Calculated properties

W2Mo (001) (Cmcm), 6.7 Å film by PBEsol+DMFT => largest paramagnetic-state d-shell local moment at long times 0.087 μB, largest instantaneous d-shell magnetic moment 1.778 μB, quasiparticle mass enhancement factor m*/m_b 1.044
In2FeRuGa2 (Amm2) by PBEsol => net spin moment 0.07 μB/atom